DFT-r2SCAN gives Y2BaO4 (Cmcm) a mh* along a of 2.7 m0, an effective hole mass parallel to b of 3.0 m0 and a mh* along c of 6.6 m0.

r2SCAN+U predicts that CrLa2BaO5 (Immm) has an occupation n_3d per Cr atom of 4.4, a DOS-weighted average of E − E_VBM over occupied Cr 3d states of -2.27 eV, an occupation n_2p per O atom of 4.9 and a DOS-weighted average of E − E_VBM over occupied O 2p states of -4.45 eV.

DFT-r2SCAN predicts that BiAcO4 (I4_1/a) has an electron effective mass in the ab plane of 0.42 m0 and an electron mass parallel to the c-axis of 0.41 m0.

DFT-r2SCAN predicts that NiSrPN (P4/nmm) has an ε2^inter(3 eV) of 7.1 and an ε2^inter(5 eV) of 3.9.

DFT-r2SCAN gives Mg6LaCa5 (Immm) an ε2^inter(0.5 eV) of 75, an ε2^inter(0.75 eV) of 32, an ε2^inter(1 eV) of 19, an ε2^inter(1.25 eV) of 14, an ε2^inter(1.5 eV) of 13 and an ε2^inter(2 eV) of 11.

DFT-HSE06 predicts that ZnBa2AsN (P2_1/m) has a computed direct band gap of 1.38 eV and a computed SOC-corrected band gap of 1.31 eV.

r2SCAN+rVV10 predicts that C8H12O2 (P2_1) has a 11 component of the elastic stiffness tensor in Voigt notation of 32.3 GPa, a 12 component of the elastic stiffness tensor in Voigt notation of 5.9 GPa, a 13 component of the elastic stiffness tensor in Voigt notation of 10.9 GPa, a 22 component of the elastic stiffness tensor in Voigt notation of 25.6 GPa, a 23 component of the elastic stiffness tensor in Voigt notation of 7.5 GPa and a 33 component of the elastic stiffness tensor in Voigt notation of 17.2 GPa.

DFT-r2SCAN predicts that Cr2LaP2 (I4/mmm) has a plasma frequency of 2.59 eV, an rms electron group velocity at EF of 3.02 ×10⁵ m/s, a figure of merit ρ0λ of 25.3 ×10⁻¹⁶ Ω m², a smallest intraband plasma frequency of 1.44 eV, a maximum Drude plasma frequency of 3.00 eV and a ρλ product along the best axis of 19.2 ×10⁻¹⁶ Ω m².